Computed values

According to r2SCAN-D4 on a saddle from the learned potential OrbMol-v2, the gas-phase oxidative addition Rh(MeCp) + H2 → RhH2(MeCp) (remark: not checked against measurements; DFT didn't confirm this saddle) has a transition-state electronic energy relative to the separated reactants (triplet path, step 1 of 2) of -1.0 kJ/mol and a transition-state electronic energy relative to the separated reactants (triplet path, step 2 of 2) of -94.3 kJ/mol.

At the r2SCAN-D4 on a saddle from the learned potential OrbMol-v2 level, the gas-phase oxidative addition Ru(Me-amd)2(CO) + H2 → RuH2(Me-amd)2(CO) (Me-amd: N,N'-dimethylacetamidinate) (remark: not checked against measurements; DFT didn't confirm this saddle) shows a TS electronic energy relative to the isolated reactants (singlet surface, step 2 of 2) of 56.4 kJ/mol.

According to ωB97M-V on a saddle from the learned potential OrbMol-v2, the gas-phase protolysis CoCp2 + HCl → CoCpCl + CpH (remark: not checked against measurements; DFT didn't confirm this saddle) has a transition-state electronic energy relative to the separated reactants (quartet path) of 40.4 kJ/mol.

According to r2SCAN-D4 on a saddle from the learned potential OrbMol-v2, the gas-phase reaction HfI4 + SiH3OSiOSiH3 → Hf(SiI(OSiH3)2)I3 (second reactant: a molecular model of a twofold Si, which is a silylene; surface modeled: silica) (remark: not checked against measurements; DFT didn't confirm this saddle) has an electronic energy change from the separated reactants to the transition structure on the singlet potential energy surface of -87.6 kJ/mol.

At the r2SCAN-D4 on a saddle from the learned potential OrbMol-v2 level, the vapor-phase ligand metathesis of SnCl4 with AlI3 giving SnCl3I and AlClI2 (remark: not checked against measurements; DFT didn't confirm this saddle) shows an electronic energy change from the separated reactants to the transition structure on the singlet potential energy surface of -40.2 kJ/mol.

At the PW6B95-D3(BJ) on a saddle from the learned potential OrbMol-v2 level, vapor-phase BCl3 addition to WO2Cl2 producing WO(BCl2O)Cl3 (remark: not checked against measurements; DFT didn't confirm this saddle) shows an electronic energy change from the separated reactants to the transition structure on the singlet potential energy surface of -3.3 kJ/mol.

At the PW6B95-D3(BJ) on a saddle from the learned potential OrbMol-v2 level, the gas-phase oxidative addition Ir(EtCp) + CH4 → IrH(EtCp)(CH3) (remark: not checked against measurements; DFT didn't confirm this saddle; strong spin-orbit coupling is left out) shows a transition-state electronic energy relative to the separated reactants (triplet path, step 1 of 2) of -3.9 kJ/mol.

According to PW6B95-D3(BJ) on a saddle from the learned potential OrbMol-v2, the oxidative addition NiCl2(g) + H2(g) → NiH2Cl2(g) (remark: not checked against measurements; DFT didn't confirm this saddle) has a transition-state electronic energy relative to the separated reactants (quintet path, step 1 of 2) of 508.3 kJ/mol and a transition-state electronic energy relative to the separated reactants (quintet path, step 2 of 2) of 406.4 kJ/mol.

At the PBE0-D3(BJ) on a saddle from the learned potential OrbMol-v2 level, the gas-phase reaction Co(acac)2 + AlH3 → CoH(acac) + AlH2(acac) (acac: acetylacetonate) (remark: not checked against measurements; DFT didn't confirm this saddle) shows a transition-state electronic energy relative to the separated reactants (quartet path, step 1 of 2) of -93.9 kJ/mol.

At the PW6B95-D3(BJ) on a saddle from the learned potential OrbMol-v2 level, the oxidative addition RhCl3(g) + HI(g) → RhHCl3I(g) (remark: not checked against measurements; DFT didn't confirm this saddle; a ground state's spin is unsure) shows a transition-state electronic energy relative to the separated reactants (triplet path) of -7.4 kJ/mol.

According to PW6B95-D3(BJ) on a saddle from the learned potential OrbMol-v2, the gas-phase reaction MoO2Br2 + HOSiH2OSiH2OH → MoO2(OSiH2OSiH2OH)Br + HBr (path: proton relay through the neighboring OH; second reactant: a molecular model of a pair of neighbouring silanols; surface modeled: silica) (remark: not checked against measurements; DFT didn't confirm this saddle; the direct proton transfer may be lower) has an electronic energy change from the separated reactants to the transition structure on the singlet potential energy surface of 32.2 kJ/mol.

At the PW6B95-D3(BJ) on a saddle from the learned potential OrbMol-v2 level, the gas-phase ligand exchange SiH(N(CH3)2)3 + Al(CH3)3 → Si(CH3)(N(CH3)2)3 + AlH(CH3)2 (remark: not checked against measurements; DFT didn't confirm this saddle) shows an electronic energy change from the separated reactants to the transition structure on the singlet potential energy surface of 29.8 kJ/mol.

At the r2SCAN-D4 on a saddle from the learned potential OrbMol-v2 level, the homogeneous gas-phase silylation step In(CH3)3 + Si2H6 → In(SiH3)(CH3)2 + SiH3CH3 (remark: not checked against measurements; DFT didn't confirm this saddle) shows an electronic energy change from the separated reactants to the transition structure on the singlet potential energy surface of 120.3 kJ/mol.

At the ωB97M-V on a saddle from the learned potential OrbMol-v2 level, the gas-phase ligand exchange IrCp(CO)2 + AlCl3 → IrCl(CO)2 + AlCpCl2 (remark: not checked against measurements; DFT didn't confirm this saddle) shows a TS electronic energy relative to the isolated reactants (singlet surface, step 1 of 2) of 39.9 kJ/mol.

According to PW6B95-D3(BJ) on a saddle from the learned potential OrbMol-v2, the gas-phase oxidative addition Ru(tmm)(CO)2 + HI → RuH(tmm)I(CO)2 (tmm: trimethylenemethane) (remark: not checked against measurements; DFT didn't confirm this saddle) has a transition-state electronic energy relative to the separated reactants (triplet path) of 112.6 kJ/mol.

According to PW6B95-D3(BJ) on a saddle from the learned potential OrbMol-v2, the vapor-phase ligand metathesis of Zn(C2H5)2 with Al(CH3)3 giving Zn(C2H5)(CH3) and Al(C2H5)(CH3)2 (remark: not checked against measurements; DFT didn't confirm this saddle) has an electronic energy change from the separated reactants to the transition structure on the singlet potential energy surface of -55.4 kJ/mol.

At the ωB97M-V on a saddle from the learned potential OrbMol-v2 level, the gas-phase protolysis Ru(C2H5)Cp(CO)2 + HCOOH → Ru(HCOO)Cp(CO)2 + C2H6 (remark: not checked against measurements; DFT didn't confirm this saddle) shows a TS electronic energy relative to the isolated reactants (singlet surface, step 2 of 2) of 100.2 kJ/mol.

According to PBE0-D3(BJ) on a saddle from the learned potential OrbMol-v2, the oxidative addition MoBr4(g) + SiH4(g) → MoH(SiH3)Br4(g) (remark: not checked against measurements; DFT didn't confirm this saddle) has an electronic energy change from the separated reactants to the transition structure on the singlet potential energy surface of 84.6 kJ/mol.

At the PBE0-D3(BJ) on a saddle from the learned potential OrbMol-v2 level, the vapor-phase ligand metathesis of IrF6 with Zn(C2H5)2 giving Ir(C2H5)F5 and Zn(C2H5)F (remark: not checked against measurements; DFT didn't confirm this saddle; strong spin-orbit coupling is left out) shows a transition-state electronic energy relative to the separated reactants (quartet path, step 1 of 2) of -145.9 kJ/mol.

According to PBE0-D3(BJ) on a saddle from the learned potential OrbMol-v2, the gas-phase ligand exchange Rh(C2H4)2(acac) + Al(CH3)3 → Rh(C2H4)2(CH3) + Al(acac)(CH3)2 (acac: acetylacetonate) (remark: not checked against measurements; DFT didn't confirm this saddle; a far lower saddle may exist) has a TS electronic energy relative to the isolated reactants (singlet surface, step 1 of 2) of -64.8 kJ/mol.

According to r2SCAN-D4 on a saddle from the learned potential OrbMol-v2, the gas-phase oxidative addition CuCl + CH3CH2I → Cu(C2H5)ClI (remark: not checked against measurements; DFT didn't confirm this saddle; backside and radical paths weren't searched) has an electronic energy change from the separated reactants to the transition structure on the singlet potential energy surface of -107.9 kJ/mol.

According to PBE0-D3(BJ) on a saddle from the learned potential OrbMol-v2, the vapor-phase ligand metathesis of PtCl2(CO)2 with Si2H6 giving PtHCl(CO)2 and SiH3SiH2Cl (remark: not checked against measurements; DFT didn't confirm this saddle) has an electronic energy change from the separated reactants to the transition structure on the singlet potential energy surface of 91.1 kJ/mol.

At the PW6B95-D3(BJ) on a saddle from the learned potential OrbMol-v2 level, the vapor-phase ligand metathesis of MoOF4 with BH3 giving MoH(O)F3 and BH2F (remark: not checked against measurements; DFT didn't confirm this saddle) shows a TS electronic energy relative to the isolated reactants (singlet surface, step 2 of 2) of -58.6 kJ/mol.

At the r2SCAN-D4 on a saddle from the learned potential OrbMol-v2 level, vapor-phase Si2H6 addition to RuO4 producing RuO2(SiH3O)2 (remark: not checked against measurements; DFT didn't confirm this saddle) shows an electronic energy change from the separated reactants to the transition structure on the singlet potential energy surface of 43.5 kJ/mol.

According to PBE0-D3(BJ) on a saddle from the learned potential OrbMol-v2, TiI4 + SiCl2 → Ti(SiCl2I)I3 (insertion, gas phase) (remark: not checked against measurements; DFT didn't confirm this saddle) has a TS electronic energy relative to the isolated reactants (singlet surface, step 1 of 2) of -36.9 kJ/mol and a TS electronic energy relative to the isolated reactants (singlet surface, step 2 of 2) of -96.7 kJ/mol.

At the r2SCAN-D4 on a saddle from the learned potential OrbMol-v2 level, the gas-phase insertion IrH(CO)4 + SiH2 → Ir(SiH3)(CO)4 (remark: not checked against measurements; DFT didn't confirm this saddle) shows an electronic energy change from the separated reactants to the transition structure on the singlet potential energy surface of -24.6 kJ/mol.

According to ωB97M-V on a saddle from the learned potential OrbMol-v2, vapor-phase BH3 addition to MoOCl4 producing MoH(BH2O)Cl4 (remark: not checked against measurements; DFT didn't confirm this saddle) has a TS electronic energy relative to the isolated reactants (singlet surface, step 2 of 2) of -14.1 kJ/mol.

At the PW6B95-D3(BJ) on a saddle from the learned potential OrbMol-v2 level, the gas-phase oxidative addition RhCp + H2 → RhH2Cp (remark: not checked against measurements; DFT didn't confirm this saddle) shows a transition-state electronic energy relative to the separated reactants (triplet path, step 1 of 2) of -4.6 kJ/mol and a transition-state electronic energy relative to the separated reactants (triplet path, step 2 of 2) of -41.2 kJ/mol.

According to r2SCAN-D4 on a saddle from the learned potential OrbMol-v2, HfF4 + SiCl2 → Hf(SiCl2F)F3 (insertion, gas phase) (remark: not checked against measurements; DFT didn't confirm this saddle) has a TS electronic energy relative to the isolated reactants (singlet surface, step 2 of 2) of -57.6 kJ/mol.

At the r2SCAN-D4 on a saddle from the learned potential OrbMol-v2 level, the gas-phase abstraction MoOF4 + H → MoOF3 + HF (remark: not checked against measurements; DFT didn't confirm this saddle) shows an E_elec(TS) − E_elec(separated reactants) on the doublet surface of 48.4 kJ/mol.

At the PW6B95-D3(BJ) on a saddle from the learned potential OrbMol-v2 level, the gas-phase addition WO2Cl2 + NH3 → W(NH2O)(OH)Cl2 (remark: not checked against measurements; DFT didn't confirm this saddle; strong spin-orbit coupling is left out) shows a TS electronic energy relative to the isolated reactants (singlet surface, step 1 of 2) of 384.8 kJ/mol.

According to ωB97M-V on a saddle from the learned potential OrbMol-v2, the gas-phase oxidative addition of N2H4 to Ru(tmm)(CO)2 to give Ru(NH2)2(tmm)(CO)2 (tmm: trimethylenemethane) (remark: not checked against measurements; DFT didn't confirm this saddle) has a transition-state electronic energy relative to the separated reactants (triplet path) of 221.6 kJ/mol.